Simulation summary

Task: estimate the HSE result for tetragonal Y2ZrO3 in I4/mmm.
Answer: elastic modulus C44 13.55 GPa, Poisson's ratio (Hill) 0.371, longitudinal sound velocity vl (polycrystalline) 5.810 km/s, aggregate shear-wave velocity VS 2.631 km/s and elastic-constant Debye temperature TD 374.3 K

Task: estimate the PET-MAD-S 1.6 (machine-learned potential) result for rhombohedral InAl4NAs4 in R3m.
Answer: elastic modulus C44 34.56 GPa, Poisson's ratio (Hill) 0.271, Vickers hardness predicted by an empirical model 6.172 GPa, longitudinal sound velocity vl (polycrystalline) 5.568 km/s, aggregate shear-wave velocity VS 3.121 km/s and elastic-constant Debye temperature TD 373.5 K

Task: estimate the MACE-MPA-0 (machine-learned potential) result for trigonal BaInAlGe2 in P3m1.
Answer: elastic modulus C44 13.95 GPa, Poisson's ratio (Hill) 0.325, longitudinal sound velocity vl (polycrystalline) 3.572 km/s, aggregate shear-wave velocity VS 1.818 km/s and elastic-constant Debye temperature TD 201.0 K

Task: estimate the HISS+SOC result for cubic Ca6SnSe2S6 in Fm-3m.
Answer: elastic modulus C44 29.34 GPa, Poisson's ratio (Hill) 0.229, longitudinal sound velocity vl (polycrystalline) 5.601 km/s, aggregate shear-wave velocity VS 3.321 km/s and elastic-constant Debye temperature TD 373.6 K

Task: estimate the Stillinger-Weber (force field) result for trigonal Cd2HgZn3Te6 in P3m1.
Answer: elastic modulus C44 15.64 GPa, Poisson's ratio (Hill) 0.324, longitudinal sound velocity vl (polycrystalline) 3.458 km/s, aggregate shear-wave velocity VS 1.765 km/s and elastic-constant Debye temperature TD 187.5 K

Q: What does MACE-MPA-0 (machine-learned potential) give for tetragonal CdGa2PbAs4 in I-42m?
A: The elastic modulus C44 is 22.05 GPa, the Poisson's ratio (Hill) is 0.344, the longitudinal sound velocity vl (polycrystalline) is 3.526 km/s, the aggregate shear-wave velocity VS is 1.720 km/s and the elastic-constant Debye temperature TD is 190.9 K.

Q: What does GGA-PBEsol give for rhombohedral Ba2SrRuO6 in R-3 (remark: not the ground state)?
A: The elastic modulus C44 is 11.92 GPa and the largest atomic spin magnetic moment is 1.059 Bohr magnetons.

Task: estimate the MACE-MPA-0 (machine-learned potential) result for CaY2SnO6 in R3.
Answer: elastic modulus C44 58.66 GPa, Poisson's ratio (Hill) 0.303, longitudinal sound velocity vl (polycrystalline) 6.326 km/s, aggregate shear-wave velocity VS 3.365 km/s and elastic-constant Debye temperature TD 460.5 K

Q: What does MACE-MPA-0 (machine-learned potential) give for tetragonal W4GaGe in P4/mmm?
A: The elastic modulus C44 is 91.35 GPa, the Poisson's ratio (Hill) is 0.340, the longitudinal sound velocity vl (polycrystalline) is 4.946 km/s, the aggregate shear-wave velocity VS is 2.434 km/s and the elastic-constant Debye temperature TD is 326.9 K.

Q: What does PET-OMAD-S (machine-learned potential) give for hexagonal Cu6MgAl in P-6m2?
A: The elastic modulus C44 is 43.32 GPa, the Poisson's ratio (Hill) is 0.313, the longitudinal sound velocity vl (polycrystalline) is 5.065 km/s, the aggregate shear-wave velocity VS is 2.643 km/s and the elastic-constant Debye temperature TD is 380.7 K.

Task: estimate the PET-OMAD-S (machine-learned potential) result for tetragonal VWGe2Si2 in P4mm.
Answer: elastic modulus C44 149.5 GPa, Poisson's ratio (Hill) 0.194, longitudinal sound velocity vl (polycrystalline) 6.375 km/s, aggregate shear-wave velocity VS 3.926 km/s and elastic-constant Debye temperature TD 538.1 K

Task: estimate the PET-MAD-S 1.6 (machine-learned potential) result for rhombohedral BaZnCuSi in R3m.
Answer: elastic modulus C44 28.06 GPa, Poisson's ratio (Hill) 0.239, longitudinal sound velocity vl (polycrystalline) 4.419 km/s, aggregate shear-wave velocity VS 2.587 km/s and elastic-constant Debye temperature TD 304.4 K

Task: estimate the SevenNet-l3i5 (machine-learned potential) result for rhombohedral In4GaP4Sb in R3m.
Answer: elastic modulus C44 23.61 GPa, Poisson's ratio (Hill) 0.284, Vickers hardness predicted by an empirical model 4.199 GPa, longitudinal sound velocity vl (polycrystalline) 4.413 km/s, aggregate shear-wave velocity VS 2.422 km/s and elastic-constant Debye temperature TD 267.5 K

Q: What does SOGGA give for tetragonal AuCuGa2Se4 in I-42m?
A: The elastic modulus C44 is 28.86 GPa, the highest Gamma-point phonon wavenumber of the calculated cell is 253.4 1/cm, the Poisson's ratio (Hill) is 0.362, the longitudinal sound velocity vl (polycrystalline) is 3.891 km/s, the aggregate shear-wave velocity VS is 1.812 km/s and the elastic-constant Debye temperature TD is 215.0 K.

Q: What does GGA-PBEsol give for trigonal CsKCd2As2 in P-3m1?
A: The elastic modulus C44 is 12.50 GPa, the Poisson's ratio (Hill) is 0.243, the longitudinal sound velocity vl (polycrystalline) is 3.269 km/s, the aggregate shear-wave velocity VS is 1.905 km/s and the elastic-constant Debye temperature TD is 198.9 K.

Task: estimate the GGA-PBEsol result for cubic HfScZn2 in Fm-3m.
Answer: elastic modulus C44 81.39 GPa, polarization-averaged intraband plasma energy 3.304 eV, orientation-averaged ρλ product 14.20 10⁻¹⁶ Ω m², Poisson's ratio (Hill) 0.296, longitudinal sound velocity vl (polycrystalline) 4.496 km/s and aggregate shear-wave velocity VS 2.420 km/s

Task: estimate the PET-OMat-S (machine-learned potential) result for rhombohedral Mg2YN in R-3m.
Answer: elastic modulus C44 17.09 GPa, Poisson's ratio (Hill) 0.276, longitudinal sound velocity vl (polycrystalline) 5.245 km/s, aggregate shear-wave velocity VS 2.919 km/s and elastic-constant Debye temperature TD 360.1 K

Q: What does MACE-MPA-0 (machine-learned potential) give for tetragonal Y2AgGa in P4/mmm?
A: The elastic modulus C44 is 38.08 GPa, the Poisson's ratio (Hill) is 0.303, the longitudinal sound velocity vl (polycrystalline) is 4.147 km/s, the aggregate shear-wave velocity VS is 2.205 km/s and the elastic-constant Debye temperature TD is 255.6 K.

Q: What does PET-OMAD-S (machine-learned potential) give for tetragonal CaPdAgSi2 in I-4m2?
A: The elastic modulus C44 is 49.04 GPa, the Poisson's ratio (Hill) is 0.315, the longitudinal sound velocity vl (polycrystalline) is 5.154 km/s, the aggregate shear-wave velocity VS is 2.681 km/s and the elastic-constant Debye temperature TD is 343.0 K.

Q: What does PET-OMat-S (machine-learned potential) give for rhombohedral KAlSbH in R3m?
A: The elastic modulus C44 is 6.56 GPa, the Poisson's ratio (Hill) is 0.282, the longitudinal sound velocity vl (polycrystalline) is 3.732 km/s, the aggregate shear-wave velocity VS is 2.055 km/s and the elastic-constant Debye temperature TD is 228.1 K.

Q: What does PET-OMAD-S (machine-learned potential) give for tetragonal Rb2Na2SeTe in P4mm?
A: The elastic modulus C44 is 9.65 GPa, the Poisson's ratio (Hill) is 0.267, the longitudinal sound velocity vl (polycrystalline) is 2.993 km/s, the aggregate shear-wave velocity VS is 1.687 km/s and the elastic-constant Debye temperature TD is 173.6 K.

Task: estimate the HSE03 result for cubic NbMo in Fd-3m.
Answer: elastic modulus C44 40.12 GPa, Poisson's ratio (Hill) 0.376, longitudinal sound velocity vl (polycrystalline) 5.782 km/s, aggregate shear-wave velocity VS 2.575 km/s and elastic-constant Debye temperature TD 340.6 K
When Nb0.5Mo0.5 (alloy, bcc, Im-3m) is measured, the Debye temperature is 380 K (calorimetric).

Q: What does GGA-PBEsol give for tetragonal AgHg2GaSe4 in I-42m?
A: The elastic modulus C44 is 22.99 GPa, the Poisson's ratio (Hill) is 0.366, the longitudinal sound velocity vl (polycrystalline) is 3.321 km/s, the aggregate shear-wave velocity VS is 1.524 km/s and the elastic-constant Debye temperature TD is 171.5 K.

Q: What does SevenNet-0 (machine-learned potential) give for rhombohedral Na5Al2 in R-3m?
A: The elastic modulus C44 is 3.79 GPa, the Poisson's ratio (Hill) is 0.328, the longitudinal sound velocity vl (polycrystalline) is 3.946 km/s, the aggregate shear-wave velocity VS is 1.998 km/s and the elastic-constant Debye temperature TD is 219.8 K.

Q: What does GGA-PBEsol give for tetragonal In3GaSb4 in I-42m?
A: The elastic modulus C44 is 29.44 GPa, the Poisson's ratio (Hill) is 0.283, the Vickers hardness predicted by an empirical model is 3.425 GPa, the longitudinal sound velocity vl (polycrystalline) is 3.638 km/s, the aggregate shear-wave velocity VS is 2.002 km/s and the elastic-constant Debye temperature TD is 207.0 K.

Q: What does PET-OMAD-S (machine-learned potential) give for tetragonal Cu2MgSiS4 in I-42m?
A: The elastic modulus C44 is 40.17 GPa, the Poisson's ratio (Hill) is 0.343, the longitudinal sound velocity vl (polycrystalline) is 5.817 km/s, the aggregate shear-wave velocity VS is 2.841 km/s and the elastic-constant Debye temperature TD is 360.9 K.

Task: estimate the MACE-MPA-0 (machine-learned potential) result for rhombohedral CsRbK2ZnAs2 in R3m.
Answer: elastic modulus C44 3.86 GPa, Poisson's ratio (Hill) 0.296, longitudinal sound velocity vl (polycrystalline) 2.643 km/s, aggregate shear-wave velocity VS 1.424 km/s and elastic-constant Debye temperature TD 136.5 K

Q: What does SevenNet-0 (machine-learned potential) give for tetragonal Sn2PbSi5 in P-42m?
A: The elastic modulus C44 is 19.31 GPa, the Poisson's ratio (Hill) is 0.365, the longitudinal sound velocity vl (polycrystalline) is 4.167 km/s, the aggregate shear-wave velocity VS is 1.918 km/s and the elastic-constant Debye temperature TD is 215.8 K.

Q: What does PET-OMat-S (machine-learned potential) give for hexagonal Sc2ZnC in P63/mmc?
A: The elastic modulus C44 is 24.87 GPa, the Poisson's ratio (Hill) is 0.275, the longitudinal sound velocity vl (polycrystalline) is 5.508 km/s, the aggregate shear-wave velocity VS is 3.067 km/s and the elastic-constant Debye temperature TD is 392.5 K.

Q: What does GGA-PBEsol give for SrAgPO4 in I-4?
A: The elastic modulus C44 is -0.76 GPa.

Task: estimate the MACE-MPA-0 (machine-learned potential) result for TaMoInC in P-3m1.
Answer: elastic modulus C44 71.35 GPa, Poisson's ratio (Hill) 0.300, longitudinal sound velocity vl (polycrystalline) 5.055 km/s, aggregate shear-wave velocity VS 2.702 km/s and elastic-constant Debye temperature TD 362.2 K

Task: estimate the MACE-MPA-0 (machine-learned potential) result for hexagonal La2AgCuSi2 in P-6m2.
Answer: elastic modulus C44 35.83 GPa, Poisson's ratio (Hill) 0.273, longitudinal sound velocity vl (polycrystalline) 4.293 km/s, aggregate shear-wave velocity VS 2.398 km/s and elastic-constant Debye temperature TD 280.1 K